compound & space group & case & functional & electronic density of states near the Fermi level (within about 0.2 eV) [states/eV per atom] & strain energy per atom [meV/atom] & average in-plane stress (σ$_{xx}$ + σ$_{yy}$)/2 (tensile > 0) [GPa] \\
\hline
monoclinic ZrTiPd$_2$Si$_4$ & Pm, No. 6 & (001) plane strained biaxially by +1.5%, remaining dimensions unchanged & r²SCAN & 0.388 & 7.142 & 4.791 \\